First-principles data

r2SCAN+rVV10 run on Cmcm TiSi2(010)/Fm-3m LiF(100) (remark: this method failed a lab check: work of separation) finished: ideal work of separation = 0.449 J/m^2
r2SCAN+rVV10 run on I4/mmm In(101) on Fm-3m K2Te(111) (remark: this method failed a lab check: work of separation) finished: ideal work of separation = 0.364 J/m^2
r2SCAN+rVV10 run on Fd-3m ZnAl2O4(100)/P4mm BaTiO3(100) finished: ideal work of separation = 2.28 J/m^2, shortest film–substrate distance = 1.76 Å, interface dipole barrier = -0.0650 eV
r2SCAN+rVV10 run on P6_3/mmc MoTe2(0001)/P2_1/c NdSe2(100) finished: ideal work of separation = 0.303 J/m^2, shortest film–substrate distance = 3.79 Å, interface dipole barrier = -0.0976 eV
r2SCAN+rVV10 run on Pnma BaCO3(001)/4H SiC(0001)A finished: ideal work of separation = 1.66 J/m^2, shortest film–substrate distance = 1.81 Å, interface dipole barrier = -3.70 eV
r2SCAN+rVV10 run on Cmc2_1 Si2N2O(110)/Pna2_1 MgSiN2(010) finished: ideal work of separation = 3.96 J/m^2, shortest film–substrate distance = 1.69 Å, interface dipole barrier = 0.144 eV
r2SCAN+rVV10 run on Pnma MoO3(100)/P4/nmm SnO(001) finished: ideal work of separation = 0.743 J/m^2, shortest film–substrate distance = 2.99 Å, interface dipole barrier = 2.53 eV
r2SCAN+rVV10 run on R-3c GaF3(10-14)/Fd-3m ZnAl2S4(110) finished: ideal work of separation = 1.13 J/m^2, shortest film–substrate distance = 1.75 Å, interface dipole barrier = 1.39 eV
r2SCAN+rVV10 run on Fm-3m NdTe(100)/Fm-3m CaO(100) (remark: this method failed a lab check: work of separation) finished: ideal work of separation = 0.502 J/m^2
r2SCAN+rVV10 run on P4/mmm TiAl(101)/P4_2/mnm SnO2(100), coincidence cell 4 (remark: this method failed a lab check: work of separation) finished: ideal work of separation = 4.00 J/m^2
r2SCAN+rVV10 run on Fm-3m CaF2(110)/F-43m ZnTe(110) finished: ideal work of separation = 0.284 J/m^2, shortest film–substrate distance = 1.98 Å, interface dipole barrier = -1.01 eV
r2SCAN+rVV10 run on P-3m1 CaZn2P2(0001)/P-3m1 SrZn2P2(0001) finished: ideal work of separation = 1.47 J/m^2, shortest film–substrate distance = 2.48 Å, interface dipole barrier = 0.0736 eV
r2SCAN+rVV10 run on F-43m CuI(110) on Pnnm RuP2(101), fit 2 finished: ideal work of separation = 0.921 J/m^2, shortest film–substrate distance = 2.22 Å, interface dipole barrier = -0.352 eV
r2SCAN+rVV10 run on P6_3/mmc Mg(0001)/Pm-3m YMg(100), coincidence cell 4 finished: ideal work of separation = 1.61 J/m^2, shortest film–substrate distance = 3.13 Å, CPD = 0.840 eV
r2SCAN+rVV10 run on P63mc AlN(10-10) on C2/m Zn2V2O7(110) finished: ideal work of separation = 2.13 J/m^2, shortest film–substrate distance = 1.82 Å, interface dipole barrier = 0.376 eV
r2SCAN+rVV10 run on Fm-3m BaTe(100)/P2/c ScTaO4(010) finished: ideal work of separation = 1.08 J/m^2, shortest film–substrate distance = 2.81 Å, interface dipole barrier = -0.245 eV